Within scalar-relativistic r²SCAN, a two-atom system of uncharged Kr and Nb in free space (unrestricted formalism, lowest electronic state obtained) is found to have an expectation value of S² (1.3 Å apart) of 0.75, an expectation value of S² (1.4 Å apart) of 3.76, an expectation value of S² (1.5 Å apart) of 3.77, an expectation value of S² (1.6 Å apart) of 8.76, an expectation value of S² (1.8 Å apart) of 8.76 and an expectation value of S² (2 Å apart) of 8.76. Within scalar-relativistic r²SCAN, an isolated pair of neutral Mo and Sb atoms (lowest electronic state found, spin-unrestricted) is found to have an expectation value of S² (0.8 Å apart) of 0.75, an expectation value of S² (0.9 Å apart) of 0.75, an expectation value of S² (1 Å apart) of 0.75, an expectation value of S² (1.1 Å apart) of 0.75, an expectation value of S² (1.2 Å apart) of 0.75 and an expectation value of S² (1.3 Å apart) of 0.75. Within scalar-relativistic r²SCAN, a two-atom system of uncharged Mg and Lu in free space (unrestricted formalism, lowest electronic state obtained) is found to have an expectation value of S² (0.25 Å apart) of 0.78, an expectation value of S² (0.3 Å apart) of 0.75, an expectation value of S² (0.35 Å apart) of 0.75, an expectation value of S² (0.4 Å apart) of 0.75, an expectation value of S² (0.45 Å apart) of 0.75 and an expectation value of S² (0.5 Å apart) of 0.75. a two-atom system of uncharged Ti and Ba in free space (unrestricted formalism, lowest electronic state obtained) was studied in scalar-relativistic r²SCAN, where its expectation value of S² (2.2 Å apart) equals 6.09, its expectation value of S² (2.4 Å apart) equals 6.11 and its expectation value of S² (2.6 Å apart) equals 6.12. an isolated pair of neutral Sr and Ir atoms (lowest electronic state found, spin-unrestricted) was studied in scalar-relativistic r²SCAN, where its expectation value of S² (0.8 Å apart) equals 0.75, its expectation value of S² (0.9 Å apart) equals 0.75, its expectation value of S² (1 Å apart) equals 0.75, its expectation value of S² (1.1 Å apart) equals 0.75, its expectation value of S² (1.2 Å apart) equals 0.75 and its expectation value of S² (1.3 Å apart) equals 0.75. a two-atom system of uncharged Sc and Pb in free space (unrestricted formalism, lowest electronic state obtained) was studied in scalar-relativistic r²SCAN, where its expectation value of S² (2.2 Å apart) equals 0.88, its expectation value of S² (2.4 Å apart) equals 1.16 and its expectation value of S² (2.6 Å apart) equals 1.91. a two-atom system of uncharged N and Ti in free space (unrestricted formalism, lowest electronic state obtained) was studied in scalar-relativistic r²SCAN, where its expectation value of S² (0.8 Å apart) equals 3.75, its expectation value of S² (0.9 Å apart) equals 0.75, its expectation value of S² (1 Å apart) equals 0.75, its expectation value of S² (1.1 Å apart) equals 0.75, its expectation value of S² (1.2 Å apart) equals 0.75 and its expectation value of S² (1.3 Å apart) equals 0.75. a two-atom system of uncharged Ag and Te in free space (unrestricted formalism, lowest electronic state obtained) was studied in scalar-relativistic r²SCAN, where its expectation value of S² (0.8 Å apart) equals 0.76, its expectation value of S² (0.9 Å apart) equals 0.75, its expectation value of S² (1 Å apart) equals 0.75, its expectation value of S² (1.1 Å apart) equals 0.76, its expectation value of S² (1.2 Å apart) equals 0.76 and its expectation value of S² (1.3 Å apart) equals 0.76. Within scalar-relativistic r²SCAN, an isolated pair of neutral Al and Hg atoms (lowest electronic state found, spin-unrestricted) is found to have an expectation value of S² (2 Å apart) of 0.76, an expectation value of S² (2.2 Å apart) of 0.76, an expectation value of S² (2.4 Å apart) of 0.76 and an expectation value of S² (2.6 Å apart) of 0.76. a two-atom system of uncharged H and Ga in free space (unrestricted formalism, lowest electronic state obtained) was studied in scalar-relativistic r²SCAN, where its expectation value of S² (0.6 Å apart) equals 2.00, its expectation value of S² (0.7 Å apart) equals 0.00, its expectation value of S² (0.8 Å apart) equals 0.00, its expectation value of S² (0.9 Å apart) equals 0.00, its expectation value of S² (1 Å apart) equals 0.00 and its expectation value of S² (1.1 Å apart) equals 0.00. Within scalar-relativistic r²SCAN, a two-atom system of uncharged Mg and Br in free space (unrestricted formalism, lowest electronic state obtained) is found to have an expectation value of S² (0.2 Å apart) of 3.75, an expectation value of S² (0.25 Å apart) of 3.75, an expectation value of S² (0.3 Å apart) of 0.75, an expectation value of S² (0.35 Å apart) of 0.75, an expectation value of S² (0.4 Å apart) of 0.75 and an expectation value of S² (0.45 Å apart) of 0.75. Within scalar-relativistic r²SCAN, an isolated pair of neutral Pt and Bi atoms (lowest electronic state found, spin-unrestricted) is found to have an expectation value of S² (1.6 Å apart) of 0.76, an expectation value of S² (1.8 Å apart) of 0.76, an expectation value of S² (2 Å apart) of 0.76, an expectation value of S² (2.2 Å apart) of 0.76 and an expectation value of S² (2.4 Å apart) of 0.78. an isolated pair of neutral Cl and Cu atoms (lowest electronic state found, spin-unrestricted) was studied in scalar-relativistic r²SCAN, where its expectation value of S² (1.8 Å apart) equals 0.00. a two-atom system of uncharged Cs and Hg in free space (unrestricted formalism, lowest electronic state obtained) was studied in scalar-relativistic r²SCAN, where its expectation value of S² (1.5 Å apart) equals 0.76, its expectation value of S² (1.6 Å apart) equals 0.76, its expectation value of S² (1.8 Å apart) equals 0.76, its expectation value of S² (2 Å apart) equals 0.76, its expectation value of S² (2.2 Å apart) equals 0.76 and its expectation value of S² (2.4 Å apart) equals 0.76. Within scalar-relativistic r²SCAN, a two-atom system of uncharged Cr and Y in free space (unrestricted formalism, lowest electronic state obtained) is found to have an expectation value of S² (0.25 Å apart) of 0.76, an expectation value of S² (0.3 Å apart) of 3.76, an expectation value of S² (0.35 Å apart) of 8.75, an expectation value of S² (0.4 Å apart) of 8.75, an expectation value of S² (0.45 Å apart) of 8.75 and an expectation value of S² (0.5 Å apart) of 0.76. an isolated pair of neutral S and Mn atoms (lowest electronic state found, spin-unrestricted) was studied in scalar-relativistic r²SCAN, where its expectation value of S² (1.1 Å apart) equals 8.75, its expectation value of S² (1.2 Å apart) equals 8.76, its expectation value of S² (1.3 Å apart) equals 8.76, its expectation value of S² (1.4 Å apart) equals 8.76, its expectation value of S² (1.5 Å apart) equals 8.77 and its expectation value of S² (1.6 Å apart) equals 8.79. Within scalar-relativistic r²SCAN, a two-atom system of uncharged Ti and Co in free space (unrestricted formalism, lowest electronic state obtained) is found to have an expectation value of S² (0.5 Å apart) of 0.77, an expectation value of S² (0.6 Å apart) of 0.76, an expectation value of S² (0.7 Å apart) of 0.76, an expectation value of S² (0.8 Å apart) of 0.77, an expectation value of S² (0.9 Å apart) of 0.77 and an expectation value of S² (1 Å apart) of 0.77. an isolated pair of neutral As and Sn atoms (lowest electronic state found, spin-unrestricted) was studied in scalar-relativistic r²SCAN, where its expectation value of S² (0.3 Å apart) equals 0.75, its expectation value of S² (0.35 Å apart) equals 0.75, its expectation value of S² (0.4 Å apart) equals 1.75, its expectation value of S² (0.45 Å apart) equals 3.75, its expectation value of S² (0.5 Å apart) equals 3.75 and its expectation value of S² (0.6 Å apart) equals 3.75. a two-atom system of uncharged Ar and Zn in free space (unrestricted formalism, lowest electronic state obtained) was studied in scalar-relativistic r²SCAN, where its expectation value of S² (0.2 Å apart) equals 2.01, its expectation value of S² (0.25 Å apart) equals 0.00, its expectation value of S² (0.3 Å apart) equals 0.00, its expectation value of S² (0.35 Å apart) equals 0.00, its expectation value of S² (0.4 Å apart) equals 2.01 and its expectation value of S² (0.45 Å apart) equals 2.02. Within scalar-relativistic r²SCAN, an isolated pair of neutral Fe and Pd atoms (lowest electronic state found, spin-unrestricted) is found to have an expectation value of S² (0.7 Å apart) of 2.07, an expectation value of S² (0.8 Å apart) of 2.10, an expectation value of S² (0.9 Å apart) of 2.12, an expectation value of S² (1 Å apart) of 2.13, an expectation value of S² (1.1 Å apart) of 2.15 and an expectation value of S² (1.2 Å apart) of 2.01. Within scalar-relativistic r²SCAN, a two-atom system of uncharged V and Cd in free space (unrestricted formalism, lowest electronic state obtained) is found to have an expectation value of S² (1.2 Å apart) of 3.77, an expectation value of S² (1.3 Å apart) of 8.76, an expectation value of S² (1.4 Å apart) of 8.76, an expectation value of S² (1.5 Å apart) of 8.76, an expectation value of S² (1.6 Å apart) of 8.76 and an expectation value of S² (1.8 Å apart) of 8.76. an isolated pair of neutral He and Se atoms (lowest electronic state found, spin-unrestricted) was studied in scalar-relativistic r²SCAN, where its expectation value of S² (1.3 Å apart) equals 0.00, its expectation value of S² (1.4 Å apart) equals 0.00, its expectation value of S² (1.5 Å apart) equals 0.00, its expectation value of S² (1.6 Å apart) equals 0.00, its expectation value of S² (1.8 Å apart) equals 2.01 and its expectation value of S² (2 Å apart) equals 2.01. Within scalar-relativistic r²SCAN, a two-atom system of uncharged Mg and Ag in free space (unrestricted formalism, lowest electronic state obtained) is found to have an expectation value of S² (1.8 Å apart) of 0.77, an expectation value of S² (2 Å apart) of 0.77, an expectation value of S² (2.2 Å apart) of 0.77 and an expectation value of S² (2.4 Å apart) of 0.77. a two-atom system of uncharged Li and Mg in free space (unrestricted formalism, lowest electronic state obtained) was studied in scalar-relativistic r²SCAN, where its expectation value of S² (2 Å apart) equals 0.78, its expectation value of S² (2.2 Å apart) equals 0.77, its expectation value of S² (2.4 Å apart) equals 0.77 and its expectation value of S² (2.6 Å apart) equals 0.77. an isolated pair of neutral Li and Ge atoms (lowest electronic state found, spin-unrestricted) was studied in scalar-relativistic r²SCAN, where its expectation value of S² (1.3 Å apart) equals 0.76, its expectation value of S² (1.4 Å apart) equals 0.76, its expectation value of S² (1.5 Å apart) equals 3.75, its expectation value of S² (1.6 Å apart) equals 3.75, its expectation value of S² (1.8 Å apart) equals 3.75 and its expectation value of S² (2 Å apart) equals 3.75. Within scalar-relativistic r²SCAN, a two-atom system of uncharged Cr and Re in free space (unrestricted formalism, lowest electronic state obtained) is found to have an expectation value of S² (0.3 Å apart) of 8.77, an expectation value of S² (0.35 Å apart) of 8.76, an expectation value of S² (0.4 Å apart) of 0.76, an expectation value of S² (0.45 Å apart) of 3.76, an expectation value of S² (0.5 Å apart) of 3.76 and an expectation value of S² (0.6 Å apart) of 3.76. Within scalar-relativistic r²SCAN, an isolated pair of neutral Cr and Mn atoms (lowest electronic state found, spin-unrestricted) is found to have an expectation value of S² (0.5 Å apart) of 0.77, an expectation value of S² (0.6 Å apart) of 0.76, an expectation value of S² (0.7 Å apart) of 0.76, an expectation value of S² (0.8 Å apart) of 0.76, an expectation value of S² (0.9 Å apart) of 0.76 and an expectation value of S² (1 Å apart) of 0.76. an isolated pair of neutral Be and B atoms (lowest electronic state found, spin-unrestricted) was studied in scalar-relativistic r²SCAN, where its expectation value of S² (0.6 Å apart) equals 0.76, its expectation value of S² (0.7 Å apart) equals 0.77, its expectation value of S² (0.8 Å apart) equals 0.78, its expectation value of S² (0.9 Å apart) equals 0.78, its expectation value of S² (1 Å apart) equals 0.77 and its expectation value of S² (1.1 Å apart) equals 3.76. a two-atom system of uncharged Cl and La in free space (unrestricted formalism, lowest electronic state obtained) was studied in scalar-relativistic r²SCAN, where its expectation value of S² (0.25 Å apart) equals 2.01, its expectation value of S² (0.3 Å apart) equals 1.00, its expectation value of S² (0.35 Å apart) equals 2.00, its expectation value of S² (0.4 Å apart) equals 2.00, its expectation value of S² (0.45 Å apart) equals 0.00 and its expectation value of S² (0.5 Å apart) equals 0.00. a two-atom system of uncharged Y and Te in free space (unrestricted formalism, lowest electronic state obtained) was studied in scalar-relativistic r²SCAN, where its expectation value of S² (0.8 Å apart) equals 0.75, its expectation value of S² (0.9 Å apart) equals 0.75, its expectation value of S² (1 Å apart) equals 0.75, its expectation value of S² (1.1 Å apart) equals 0.75, its expectation value of S² (1.2 Å apart) equals 3.76 and its expectation value of S² (1.3 Å apart) equals 3.76. Within scalar-relativistic r²SCAN, a two-atom system of uncharged N and Br in free space (unrestricted formalism, lowest electronic state obtained) is found to have an expectation value of S² (1.5 Å apart) of 2.01 and an expectation value of S² (1.6 Å apart) of 2.01. Within scalar-relativistic r²SCAN, a two-atom system of uncharged Ni and Ga in free space (unrestricted formalism, lowest electronic state obtained) is found to have an expectation value of S² (1.2 Å apart) of 0.76, an expectation value of S² (1.3 Å apart) of 0.76, an expectation value of S² (1.4 Å apart) of 0.76, an expectation value of S² (1.5 Å apart) of 0.76, an expectation value of S² (1.6 Å apart) of 0.76 and an expectation value of S² (1.8 Å apart) of 0.76.